DFT results

r²SCAN gives an O atom (bonded to 2 In and 1 Zn; 3.01 Å from the defect) at an O vacancy (charge 0; the missing O was bonded to 2 In and 1 Zn; nearest metals Zn at 1.7 Å, In at 1.8 Å, In at 2.3 Å, Ga at 3.2 Å and Ga at 3.2 Å) in a-InGaZnO$_4$ (cooling rate 270 K/ps) (remark: not checked against measurements; a learned potential made the glass; with the core hole its sign may differ) an initial-state O 1s core-level shift (CLS) from the mean O binding energy in the defect-free film of -0.39 eV and an initial-state O 1s core-level binding energy shift relative to the same atom in the defect-free structure of 0.10 eV.